Simulation summary

At the SCAN+rVV10 level, the (100) surface of CaNiGe in P4/nmm (8.3 Å film) shows a N(E) within ~0.2 eV of EF of 0.646 states/eV per atom.

According to DFT-LDA, TiMo₂Ga₂ in P4/mbm has a N(E) within ~0.2 eV of EF of 0.416 states/eV per atom.

According to HSE, a (001) film of MnAl2Ge (about 8 Å thick (on the ordered crystal's own axes), with Tl for the outermost Al) has a N(E) within ~0.2 eV of EF of 0.292 states/eV per atom, an electron spin polarization in an energy window around EF of -9.53 % and a maximum atom-resolved spin moment of 3.599 μ_B.

At the r²SCAN+D3(BJ)-ATM level, the titanium monoaluminide (010) surface in Pmma (17.4 Å thick) shows a N(E) within ~0.2 eV of EF of 0.965 states/eV per atom.

According to DFT-LDA, the (10-10) surface of InBiO2 in R-3m (8.7 Å film) has a N(E) within ~0.2 eV of EF of 0.210 states/eV per atom.

According to r²SCAN+SOC, the HfTa₅W₆ (001) surface in Immm (20.5 Å thick) has a N(E) within ~0.2 eV of EF of 0.927 states/eV per atom.

According to optB88-vdW, a slab model of the (001) surface of Rh₂B (~8 Å thick, outermost Rh replaced by Pd) has a N(E) within ~0.2 eV of EF of 0.703 states/eV per atom.

According to GGA-PBEsol, the (010) surface of NiCu5Al4 in Cm (4.1 Å film) has a N(E) within ~0.2 eV of EF of 0.493 states/eV per atom.

At the PBEsol+SOC level, the NpOSe (100) surface in P4/nmm (3.8 Å thick) (remark: doubtful) shows a N(E) within ~0.2 eV of EF of 2.215 states/eV per atom.

At the HSEsol level, the CaMgCu (100) surface in Pbcm (17.1 Å thick) shows a N(E) within ~0.2 eV of EF of 0.490 states/eV per atom.

According to r²SCAN, the (11-20) surface of YScAsTe in R3m (4.0 Å film) has a N(E) within ~0.2 eV of EF of 0.686 states/eV per atom.

According to WC, an isolated sheet of Ti₂PS₂ in R-3m (3 layers thick) has a N(E) within ~0.2 eV of EF of 0.479 states/eV per atom.

According to DFT-LDA, the Ti₂WNi (110) surface in P4/mmm (4.4 Å thick) (remark: doubtful) has a N(E) within ~0.2 eV of EF of 1.206 states/eV per atom.

At the HSE level, the (10-10) surface of Y3Ni2CuAl3 in P-62m (6.0 Å film) shows a N(E) within ~0.2 eV of EF of 0.484 states/eV per atom.

At the r²SCAN+D3(BJ) level, the Sc₂HfPd₃Ge₃ (010) surface in Amm2 (11.6 Å thick) shows a N(E) within ~0.2 eV of EF of 0.442 states/eV per atom.

At the r²SCAN+D3(BJ)-ATM level, the TiRh₅Ga₄ (101) surface in P4/mmm (11.5 Å thick) shows a N(E) within ~0.2 eV of EF of 0.501 states/eV per atom.